DFT results

Q: What does r²SCAN+rVV10 give for cation-deficient wurtzite AlN with 2.08% of cation sites vacant to compensate O on 6.25% of anion sites ((0001)-oriented film, +2% biaxial strain, Al₄₇N₄₅O₃ supercell) (remark: not checked against measurements)?
A: The static k value perpendicular to the c-axis at fixed strain is 7.88 and the κ33 (static, fixed strain) is 9.76.

Q: What does r²SCAN+rVV10 give for cation-deficient wurtzite Al₀.₇₅Sc₀.₂₅N with 2.08% of cation sites vacant to compensate O on 6.25% of anion sites ((0001)-oriented film at -3% biaxial strain, single Al₃₅Sc₁₂N₄₅O₃ special quasirandom structure) (remark: not checked against measurements)?
A: The static k value perpendicular to the c-axis at fixed strain is 8.59 and the κ33 (static, fixed strain) is 10.56.

Q: What does r2SCAN meta-GGA give for wurtzite AlN with 16.7% Sc on the cation sublattice ((0001)-oriented film at -1% biaxial strain, single Al₄₀Sc₈N₄₈ special quasirandom structure) (remark: not checked against measurements)?
A: The static k value perpendicular to the c-axis at fixed strain is 8.51 and the κ33 (static, fixed strain) is 10.55.

Task: estimate the DFT (PBEsol) result for w-AlN with 4.17% of the anion sites occupied by C and 4.17% by O (Al₄₈C₂N₄₄O₂ cell at its equilibrium lattice parameters).
Answer: static k value perpendicular to the c-axis at fixed strain 8.48 and κ33 (static, fixed strain) 10.30

Task: estimate the r²SCAN+rVV10 result for wurtzite Al₀.₇₅Sc₀.₂₅N with 8.33% Y on the cation sublattice ((0001)-oriented film at +1% biaxial strain, single Al₃₂Sc₁₂Y₄N₄₈ special quasirandom structure) (remark: not checked against measurements).
Answer: static k value perpendicular to the c-axis at fixed strain 9.85 and κ33 (static, fixed strain) 14.00

Task: estimate the DFT-LDA result for wurtzite Al₀.₆₇Sc₀.₃₃N with 16.7% La on the cation sublattice ((0001)-oriented film at -3% biaxial strain, single Al₂₄Sc₁₆La₈N₄₈ special quasirandom structure) (remark: not checked against measurements).
Answer: static k value perpendicular to the c-axis at fixed strain 14.48 and κ33 (static, fixed strain) 16.58

Task: estimate the DFT (PBEsol) result for wurtzite GaN with Gd on 8.33% of the cation sites ((0001) film at +3% biaxial strain, one quasi-random Ga44Gd4N48 cell) (remark: not checked against measurements).
Answer: static k value perpendicular to the c-axis at fixed strain 11.92 and κ33 (static, fixed strain) 13.13

Task: estimate the r²SCAN+rVV10 result for wurtzite GaN with 50% Sc on the cation sublattice ((0001)-oriented film at -3% biaxial strain, single Ga₂₄Sc₂₄N₄₈ special quasirandom structure) (remark: not checked against measurements).
Answer: static k value perpendicular to the c-axis at fixed strain 10.69 and κ33 (static, fixed strain) 12.81

Q: What does HSE06 hybrid DFT give for wurtzite-type ZnO containing Hf at 4.17% of cation sites and charge-balancing cation vacancies at 4.17% of cation sites (fully relaxed Zn₄₄Hf₂O₄₈ supercell, one special quasi-random structure) (remark: not checked against measurements)?
A: The static k value perpendicular to the c-axis at fixed strain is 8.46 and the κ33 (static, fixed strain) is 10.40.

Q: What does DFT (PBEsol) give for wurtzite GaN with 25% B on the cation sublattice (fully relaxed Ga₃₆B₁₂N₄₈ supercell, one special quasi-random structure) (remark: not checked against measurements)?
A: The static k value perpendicular to the c-axis at fixed strain is 10.30 and the κ33 (static, fixed strain) is 12.60.

Q: What does r2SCAN meta-GGA give for wurtzite GaN with 16.7% B on the cation sublattice ((0001)-oriented film at 0% biaxial strain, single Ga₄₀B₈N₄₈ special quasirandom structure) (remark: not checked against measurements)?
A: The static k value perpendicular to the c-axis at fixed strain is 10.04 and the κ33 (static, fixed strain) is 11.77.

Q: What does DFT-LDA give for wurtzite GaN with In on 33.3% of the cation sites ((0001) film at +1% biaxial strain, one quasi-random Ga32In16N48 cell) (remark: not checked against measurements)?
A: The static k value perpendicular to the c-axis at fixed strain is 11.33 and the κ33 (static, fixed strain) is 12.36.

Q: What does DFT-LDA give for wurtzite-structure AlN containing 16.7 at.% zinc and 16.7 at.% zirconium relative to total cations ((0001)-oriented film at +2% biaxial strain, single Al₃₂Zn₈Zr₈N₄₈ special quasirandom structure) (remark: not checked against measurements)?
A: The static k value perpendicular to the c-axis at fixed strain is 10.76 and the κ33 (static, fixed strain) is 15.93.

Task: estimate the HSE06 hybrid DFT result for wurtzite-structure ZnO containing 16.7 at.% lithium and 16.7 at.% indium relative to total cations (fully relaxed Zn₃₂Li₈In₈O₄₈ supercell, one special quasi-random structure) (remark: not checked against measurements).
Answer: static k value perpendicular to the c-axis at fixed strain 9.07 and κ33 (static, fixed strain) 14.13

Task: estimate the r2SCAN meta-GGA result for wurtzite-structure AlN containing 8.33 at.% magnesium and 8.33 at.% hafnium relative to total cations ((0001)-oriented film at -1% biaxial strain, single Al₄₀Mg₄Hf₄N₄₈ special quasirandom structure) (remark: not checked against measurements).
Answer: static k value perpendicular to the c-axis at fixed strain 8.20 and κ33 (static, fixed strain) 10.50

Q: What does r²SCAN+rVV10 give for wurtzite Al₀.₆₇Sc₀.₃₃N alloyed with Be at 8.33% of the metal sites and O at 8.33% of the non-metal sites (fully relaxed Al₂₈Sc₁₆Be₄N₄₄O₄ supercell, one special quasi-random structure)?
A: The static k value perpendicular to the c-axis at fixed strain is 9.44 and the κ33 (static, fixed strain) is 14.39.

Task: estimate the DFT (PBEsol) result for wurtzite AlN with 4.17% Yb on the cation sublattice (fully relaxed Al₄₆Yb₂N₄₈ supercell, one special quasi-random structure).
Answer: static k value perpendicular to the c-axis at fixed strain 8.50 and κ33 (static, fixed strain) 10.16

Task: estimate the HSE06 hybrid DFT result for wurtzite Al0.67Sc0.33N with Mg on 8.33% of the cation sites and Si on 8.33% of the cation sites (stress-free, one quasi-random Al24Sc16Si4Mg4N48 cell).
Answer: static k value perpendicular to the c-axis at fixed strain 9.41 and κ33 (static, fixed strain) 13.17

Task: estimate the DFT (PBEsol) result for wurtzite Al₀.₈₃Sc₀.₁₇N with 12.5% In on the cation sublattice (fully relaxed Al₃₄Sc₈In₆N₄₈ supercell, one special quasi-random structure).
Answer: static k value perpendicular to the c-axis at fixed strain 9.63 and κ33 (static, fixed strain) 11.94

Task: estimate the r²SCAN+rVV10 result for wurtzite AlN with 16.7% Cr on the cation sublattice (fully relaxed Al₄₀Cr₈N₄₈ supercell, one special quasi-random structure) (remark: the gap is narrow, which makes responses unsure).
Answer: static k value perpendicular to the c-axis at fixed strain 11.63 and κ33 (static, fixed strain) 13.22

Task: estimate the DFT-LDA result for wurtzite AlN with 8.33% Sc on the cation sublattice (fully relaxed Al₄₄Sc₄N₄₈ supercell, one special quasi-random structure).
Answer: static k value perpendicular to the c-axis at fixed strain 8.50 and κ33 (static, fixed strain) 10.41

Task: estimate the DFT (PBEsol) result for wurtzite ZnO with Mg on 66.7% of the cation sites ((0001) film at -1% biaxial strain, one quasi-random Mg32Zn16O48 cell) (remark: not checked against measurements).
Answer: static k value perpendicular to the c-axis at fixed strain 6.59 and κ33 (static, fixed strain) 7.63

Q: What does r2SCAN meta-GGA give for wurtzite-structure AlN containing 2.08 at.% lithium and 4.17 at.% hafnium relative to total cations (fully relaxed Al₄₅Hf₂LiN₄₈ supercell, one special quasi-random structure)?
A: The static k value perpendicular to the c-axis at fixed strain is 8.08 and the κ33 (static, fixed strain) is 9.85.

Q: What does HSE06 hybrid DFT give for wurtzite-structure AlN containing 4.17 at.% lithium and 4.17 at.% tantalum relative to total cations (fully relaxed Al₄₄Li₂Ta₂N₄₈ supercell, one special quasi-random structure)?
A: The static k value perpendicular to the c-axis at fixed strain is 8.17 and the κ33 (static, fixed strain) is 10.31.